{"formula": "monoclinic HfO2", "sg": "P21/c", "case": "Sc on Hf's site next to Y on Hf's site, charge -1, spin 1/2, about C1 symmetry, nucleus: Y with 7 O at 2.18 to 2.37 Å, part of the defect, 3.63 Å from the atom with the most spin", "xc": "r²SCAN on HSE06 geometries", "remark": "this charge is never the stable one", "spin density integrated over the atom's Voronoi cell [electrons]": -0.001}
{"formula": "4H-carborundum", "case": "F–Si complex (F_C–Si_C), 4H polytype, charge 0, spin 1/2, on the quasi-cubic site of C and the quasi-cubic site of C, about C1 symmetry, nucleus: F with 1 Si at 1.62 Å, part of the defect, 2.19 Å from the atom with the most spin", "xc": "PBEsol on HSE06 geometries", "spin density integrated over the atom's Voronoi cell [electrons]": 0.054}